First-principles data

EAM (force field) gives tetragonal Fe6CoPt (space group P4/mmm, tetragonal) (+1.6% (100) biaxial strain) a total energy per atom referenced to zero strain of 6.554 meV atom⁻¹ and a mean in-plane normal stress in the tension-positive convention of 5.489 GPa.
DFT (PBE) predicts that cubic CsPbBr3 (space group Pm-3m) (-2% biaxial strain in the (111) plane) has a total energy per atom referenced to zero strain of 2.218 meV atom⁻¹ and a mean in-plane normal stress in the tension-positive convention of -0.398 GPa.
PET-MAD-S 1.6 (machine-learned potential) gives tetragonal Ru2Ni (space group P4/nmm, tetragonal) (-1% (100) biaxial strain) a total energy per atom referenced to zero strain of 3.739 meV atom⁻¹ and a mean in-plane normal stress in the tension-positive convention of -4.732 GPa.
BLYP predicts that tetragonal SrZrO3 (space group I4/mcm, tetragonal) (uniaxial strain ε = -1.6% along [001]) has a total energy per atom referenced to zero strain of 3.255 meV atom⁻¹ and a longitudinal stress in uniaxial tension (+) or compression (−) of -4.541 GPa.
MEAM (force field) gives trigonal MnFeNi (space group P3m1, trigonal) (strained +5.4% in shear between [0001] and [1-100]) a total energy per atom referenced to zero strain of 5.162 meV atom⁻¹ and a shear stress of 2.728 GPa.
PET-OMat-S (machine-learned potential) gives monoclinic AgZn2GaO4 (space group P2/m, monoclinic) (+2.4% axial strain along [001] at fixed cross-section) a total energy per atom referenced to zero strain of 5.955 meV atom⁻¹ and a longitudinal stress in uniaxial tension (+) or compression (−) of 6.595 GPa.
MACE-MPA-0 (machine-learned potential) gives rhombohedral NaHF2 (space group R-3m, rhombohedral) (uniaxial strain ε = -3.6% along [0001]) a total energy per atom referenced to zero strain of 3.905 meV atom⁻¹ and a longitudinal stress in uniaxial tension (+) or compression (−) of -2.545 GPa.
CHGNet 0.3.0+D3(BJ) (machine-learned potential) gives trigonal InAlN2 (space group P3m1, trigonal) (+1.6% biaxial (0001) strain at constant perpendicular cell length) a total energy per atom referenced to zero strain of 7.169 meV atom⁻¹ and a mean in-plane normal stress in the tension-positive convention of 5.487 GPa.
PET-OMat-S (machine-learned potential) predicts that a sheet of InGaSSe (biaxial strain ε_∥ = +0.5%) has a total energy per atom referenced to zero strain of 0.370 meV atom⁻¹ and an average in-plane stress (tensile positive) of 0.363 N/m.
DFT (PBE) predicts that hexagonal Sr2TlAsI2 (space group P-6m2, hexagonal) (+2.25% biaxial (0001) strain at constant perpendicular cell length) has a total energy per atom referenced to zero strain of 6.068 meV atom⁻¹ and a mean in-plane normal stress in the tension-positive convention of 1.121 GPa.
SevenNet-0+D3(BJ) (machine-learned potential) gives rhombohedral LaYAlGaO6 (space group R3, rhombohedral) (-1.5% (0001) biaxial strain) a total energy per atom referenced to zero strain of 6.058 meV atom⁻¹ and a mean in-plane normal stress in the tension-positive convention of -5.894 GPa.
PET-OMat-S (machine-learned potential) gives orthorhombic AgCuCd (space group Imma, orthorhombic) (uniaxial strain ε = -0.75% along [001]) a total energy per atom referenced to zero strain of 0.106 meV atom⁻¹ and a longitudinal stress in uniaxial tension (+) or compression (−) of -0.268 GPa.
PET-MAD-S 1.6 (machine-learned potential) predicts that orthorhombic In2GaTe2Se (space group Immm, orthorhombic) (+3% axial strain along [010] at fixed cross-section) has a total energy per atom referenced to zero strain of 5.330 meV atom⁻¹ and a longitudinal stress in uniaxial tension (+) or compression (−) of 2.005 GPa.
DFT (PBE) predicts that Ag2S (space group Cmcm) (-2.4% biaxial strain in the (100) plane) has a total energy per atom referenced to zero strain of 3.768 meV atom⁻¹ and a mean in-plane normal stress in the tension-positive convention of -1.329 GPa.
DFT-LDA predicts that a sheet of C (biaxial strain ε_∥ = -3%) has a total energy per atom referenced to zero strain of 68.10 meV atom⁻¹ and an average in-plane stress (tensile positive) of -15.00 N/m.
PET-OMAD-S (machine-learned potential) predicts that orthorhombic In3PAsSb (space group Imm2, orthorhombic) (+1.5% (001) biaxial strain) has a total energy per atom referenced to zero strain of 2.488 meV atom⁻¹ and a mean in-plane normal stress in the tension-positive convention of 0.912 GPa.